We ran r2SCAN meta-GGA on MoPdPtRh in P4mm and found that its DOS(EF) is 0.77 per eV per atom.
When Cr5Ir6Ni in Immm is calculated with r2SCAN meta-GGA, the Bader partial charge averaged over Cr sites is 0.97 e, the Bader partial charge averaged over Ni sites is 0.15 e and the Bader partial charge averaged over Ir sites is -0.83 e.
We ran r2SCAN meta-GGA on Al2Mo in Cmcm and found that its DOS(EF) is 0.28 per eV per atom.
When AlGa2Y2 in Immm is calculated with r2SCAN meta-GGA, the 4d-projected electron count per Y site in the occupied bands is 2.0, the normalized first moment of the occupied Y 4d projected density of states about EF is -1.69 eV, the 4s-projected electron count per Ga site in the occupied bands is 1.1, the normalized first moment of the occupied Ga 4s projected density of states about EF is -6.54 eV, the 4p-projected electron count per Ga site in the occupied bands is 2.4 and the normalized first moment of the occupied Ga 4p projected density of states about EF is -2.41 eV.
When As2CrLaO8 in P-3m1 is calculated with HSE06 hybrid DFT, the calculated smallest valence-to-conduction band separation at the same k-point is 4.82 eV.
When BaGeO6Te in P312 is calculated with r2SCAN meta-GGA, the elastic shear modulus is 49.5 GPa, the modulus of elasticity in tension is 129 GPa, the Poisson coefficient is 0.30, the D_calc is 5.44 g/cm3, the inverse volume compressibility is 100 GPa and the universal anisotropy index (5G_V/GR + KV/KR − 6) is 1.3.
We ran r2SCAN meta-GGA on ordered BaMg0.5Zn0.5 in P4/mmm and found that its DOS(EF) is 0.72 per eV per atom.
When LiO20Pa9 in P-1 is calculated with r2SCAN meta-GGA, the average volume per atom is 13 Å^3/atom.
We ran GW (G₀W₀@r2SCAN) on Ba2BiLuO6 in R-3 and found that its calculated smallest valence-to-conduction band separation at the same k-point is 3.90 eV, its QP renormalization factor Z_VBM is 0.75, its quasiparticle weight at the conduction band minimum is 0.80, its bandgap calculated with spin–orbit coupling (SOC) is 3.52 eV and its calculated smallest same-k valence-to-conduction gap with SOC is 3.79 eV.
We ran r2SCAN meta-GGA on AsGe3LaRh6 in P-6m2 and found that its elastic shear modulus is 82.6 GPa, its modulus of elasticity in tension is 216 GPa, its Poisson coefficient is 0.31, its D_calc is 10 g/cm3, its inverse volume compressibility is 189 GPa and its universal anisotropy index (5G_V/GR + KV/KR − 6) is 0.09.
When Sc3Hf5P8 in R-3m is calculated with r2SCAN meta-GGA, the real permittivity ε′ at 633 nm is 3.0 and the ε2 at 633 nm is 7.3.
We ran r2SCAN meta-GGA on LaRh3Si2 in P6/mmm and found that its E_form is -1.1 eV/atom.
We ran r2SCAN+U on In2MnO8Sb in Cmmm and found that its absolute value of the spin moment μS at the Mn site (SOC included) is 2.58 Bohr magnetons and its net spin magnetisation including spin-orbit coupling is 2.00 μB per formula unit.
When CoNiPt2 in Cmmm is calculated with r2SCAN meta-GGA, the free-carrier plasma energy without interband screening is 6.46 eV, the lowest bare plasma energy over all polarisations is 6.07 eV, the lowest bulk plasmon energy is 22.73 eV, the quasi-static Q_LSPR (−ε1/ε2) at 633 nm is 0.39, the solar absorptance of an opaque sample is 31 % and the visible light transmittance of a 10 nm film is 18 %.
When Sb3Si3Ti10 in P-62m is calculated with r2SCAN meta-GGA, the 5p-projected electron count per Sb site in the occupied bands is 3.7 and the normalized first moment of the occupied Sb 5p projected density of states about EF is -4.15 eV.
We ran r2SCAN+rVV10 shifted to the HSE06 gap on AgHgI2 in P-1 and found that its n at 589 nm along the indicatrix axis 49° from the crystallographic c axis is 2.32, its real part of the refractive index at 589 nm with the electric field 38° off the a axis is 2.42 and its refractive index n at 31° from [010] (λ = 589 nm) is 3.14.
We ran r2SCAN meta-GGA on Ga3V5 in I-4m2 and found that its calculated bandgap energy is 0.0 eV.
We ran r2SCAN meta-GGA on BiPd2Pt4 in C2/m and found that its shortest Pt–Pt bond length is 2.70 Å and its closest Pd–Bi contact distance is 2.79 Å.
We ran HSE06 hybrid DFT on F2OPd2 in P1 and found that its calculated smallest valence-to-conduction band separation at the same k-point is 1.50 eV, its bandgap calculated with spin–orbit coupling (SOC) is 1.28 eV and its calculated smallest same-k valence-to-conduction gap with SOC is 1.48 eV.
When Li2O4SrZr in I-42m is calculated with r2SCAN meta-GGA, the energy above the convex hull is 76 meV per atom, the atomisation energy per atom is 5.66 eV/atom and the D_calc is 4.20 g/cm3.
When TiVAl2 in P4/mmm is calculated with r2SCAN meta-GGA, the interband ε2 at 0.5 eV is 38, the interband ε2 at 0.75 eV is 27, the interband ε2 at 1 eV is 34, the interband ε2 at 1.25 eV is 35, the interband ε2 at 1.5 eV is 26 and the interband ε2 at 2 eV is 21.
When Nb7Rh in R-3m is calculated with r2SCAN meta-GGA, the real permittivity ε′ at 633 nm is -12 and the ε2 at 633 nm is 30.
When CrMn2 in P-3m1 is calculated with r2SCAN meta-GGA, the DOS(EF) is 0.68 per eV per atom.
We ran r2SCAN meta-GGA on CuGa2NiY in I-4m2 and found that its σ_abs/V for a small spherical nanoparticle in water at λ = 400–700 nm is 29 μm²/μm³ and its σ_abs/V for a small spherical nanoparticle in water at λ = 700–1350 nm is 5.3 μm²/μm³.
When FeSi3Tm3 in C2/m is calculated with r2SCAN meta-GGA, the closest Fe–Si contact distance is 2.36 Å, the shortest Si–Si bond length is 2.49 Å and the closest Tm–Si contact distance is 2.86 Å.
When FeGe3Ir4La2 in P-4m2 is calculated with r2SCAN meta-GGA, the 5d-projected electron count per Ir site in the occupied bands is 8.1, the normalized first moment of the occupied Ir 5d projected density of states about EF is -3.03 eV, the 4s-projected electron count per Ge site in the occupied bands is 1.4, the normalized first moment of the occupied Ge 4s projected density of states about EF is -9.52 eV, the 4p-projected electron count per Ge site in the occupied bands is 2.8 and the normalized first moment of the occupied Ge 4p projected density of states about EF is -4.01 eV.
When MnSbO4 in Cmmm is calculated with HSE06 hybrid DFT, the maximum absolute local magnetic moment on Mn (atomic-sphere integration) is 3.37 Bohr magnetons.
We ran r2SCAN meta-GGA on AlCaPt2Zn in I-4m2 and found that its elastic shear modulus is 27.8 GPa, its modulus of elasticity in tension is 77.0 GPa, its Poisson coefficient is 0.38, its D_calc is 9.34 g/cm3, its inverse volume compressibility is 104 GPa and its universal anisotropy index (5G_V/GR + KV/KR − 6) is 0.26.
When Ba(SCN)Cl·H2O in Pnma is calculated with r2SCAN+rVV10, the density of states effective mass of holes is 20 m_0, the valence band effective density of states Nv at 300 K is 2.2e+21 cm⁻³ and the energy separation between the two highest valence bands is 0.00 eV.
When monteponite (CdO) is calculated with r2SCAN with spin–orbit coupling, the valence-band spin splitting is 0.00 meV, the α (VB spin splitting) is 0.00 eV Å, the spin splitting ΔCB is 0.00 meV and the conduction band spin splitting parameter αc is 0.00 eV Å.
When Au2CaMg2 in I4/mmm is calculated with r2SCAN meta-GGA, the closest Mg–Au contact distance is 2.73 Å and the closest Ca–Au contact distance is 3.30 Å.
We ran r2SCAN meta-GGA on AuLa5Ni2 in I4/mcm and found that its C11 is 60.4 GPa, its C12 is 50.3 GPa, its C13 is 41.9 GPa, its C33 is 59.3 GPa, its C44 is 7.8 GPa and its C66 is 5.1 GPa.